Q: What does r²SCAN ΔSCF give for an O atom (neighbours Zn at 1.96 Å (which has 4 O), In at 2.05 Å (5 O), Zn at 2.09 Å (5 O), Zn at 2.27 Å (4 O); 2.55 Å from the defect) at interstitial H (charge -1; as H on metal; nearest metals Zn at 1.6 Å, Zn at 1.7 Å, Ga at 2.3 Å, Zn at 2.8 Å and In at 3.1 Å) in amorphous In-Ga-Zn-O (In:Ga:Zn = 1:3:6) (remark: not checked against measurements; a learned potential made the glass; usually not the lowest form at this charge; without the cell's charged background, about 0.2 eV higher per unit of positive charge)?
A: The ΔBE(O 1s) relative to the O mean in the defect-free film is -0.32 eV.

Task: estimate the PBEsol ΔSCF on r²SCAN geometries result for an interstitial platinum atom in low quartz (SiO₂) (charge 0, atom: O with 2 Si at 1.64 to 1.80 Å and 1 Pt at 2.01 Å, 2.0 Å from the defect) (remark: such values missed their lab check).
Answer: ΔEB(O 1s) relative to the perfect crystal 0.08 eV

Task: estimate the PBEsol ΔSCF on r²SCAN+rVV10 geometries result for an O atom (in C3H5O2; bonded to C; accepting an H bond from O) of reacted EtCOOH (split into C3H5O2 (on Al) and H (on O)) on clean α-Al₂O₃(0001) (θ = 0.73 nm⁻²) (remark: not checked against measurements; other products may be lower).
Answer: core-level O 1s binding-energy shift (relative to O bonded to C in gaseous EtCOOH) -1.04 eV

Task: estimate the r²SCAN ΔSCF result for sodium incorporated on the zinc sublattice adjacent to a vacant oxygen site in ZnO (charge +1, atom: O with 3 Zn at 1.91 to 1.92 Å and 1 Na at 2.16 Å, 2.2 Å from the defect) (remark: such values missed their lab check).
Answer: ΔEB(O 1s) relative to the perfect crystal -0.39 eV, initial-state contribution to the O 1s core-level shift relative to the perfect crystal -0.52 eV and final-state term of the O 1s CLS (referenced to the defect-free bulk) 0.13 eV

Q: What does LAK ΔSCF on r²SCAN geometries give for an O atom (bonded to 3 Al at 1.81 to 1.86 Å; 5.1 Å into the amorphous Al2O3 from the electrode's outer plane) in a stack of TaN(001)/a-Al₂O₃/TaN(001) stack with 4.8 extra O atoms per nm² (remark: atoms' shifts narrowly missed their lab check; one small model of the interface; the stack has a lower, rebuilt form; the shift's zero is unsure by a few tenths of an eV)?
A: The O 1s BE shift (reference: mean peak position in amorphous Al₂O₃, 3–5.5 Å from the metal) is 0.17 eV.

Task: estimate the LAK ΔSCF on r²SCAN geometries result for an O atom (of a hydroxyl; neighbours Ga at 2.04 Å (which has 5 O), In at 2.26 Å (5 O), In at 2.42 Å (6 O); H at 0.976 Å; 0.98 Å from the defect) at interstitial H (charge +1; as a hydroxyl; nearest metals Ga at 2.5 Å, In at 2.8 Å, In at 2.9 Å, In at 3.0 Å and In at 3.0 Å) in low-density non-crystalline InGaZnO₄ (mass density 4.75 g/cm³) (remark: a learned potential made the glass; includes a lasting rearrangement of the glass; without the cell's charged background, about 0.2 eV higher per unit of positive charge).
Answer: ΔBE(O 1s) relative to the O mean in the defect-free film 1.41 eV

Task: estimate the r²SCAN ΔSCF result for an O atom (neighbours Ga at 1.82 Å (which has 4 O), Ga at 1.83 Å (4 O), Ga at 2.19 Å (5 O); 2.4 Å from the defect) at interstitial H (charge -1; as H on metal; nearest metals Ga at 1.6 Å, Ga at 2.2 Å, Ga at 3.0 Å, Zn at 3.1 Å and Zn at 3.3 Å) in a-GaZnO (Ga:Zn = 1:1) (remark: not checked against measurements; a learned potential made the glass; usually not the lowest form at this charge; without the cell's charged background, about 0.2 eV higher per unit of positive charge).
Answer: ΔBE(O 1s) relative to the O mean in the defect-free film -0.23 eV

Q: What does HSE06 ΔSCF on r²SCAN geometries give for an O atom (neighbours Ga at 2.02 Å (which has 5 O), In at 2.17 Å (5 O), In at 2.19 Å (6 O), Ga at 2.27 Å (4 O); 2.37 Å from the defect) at an O vacancy (charge 0; the missing O was bonded to 3 In and 1 Ga; nearest metals Ga at 1.8 Å, In at 1.8 Å, In at 2.2 Å, In at 2.5 Å and Ga at 3.3 Å) in amorphous In-Ga oxide (In:Ga = 1:1) (remark: not checked against measurements; a learned potential made the glass)?
A: The ΔBE(O 1s) relative to the O mean in the defect-free film is -0.03 eV.